Ni₆Rh₅Pt in Immm by r²SCAN -> heat of formation 0.0 eV/atom